{"compound": "the gas-phase oxidative addition Ru(tmm)(CO)2 + N2H4 → Ru(NH2)2(tmm)(CO)2", "system": "tmm: trimethylenemethane", "method": "r²SCAN-D4 on a saddle from the learned potential OrbMol-v2", "remark": "not checked against measurements; DFT didn't confirm this saddle", "transition-state electronic energy relative to the separated reactants (triplet path) [kJ/mol]": 162.6}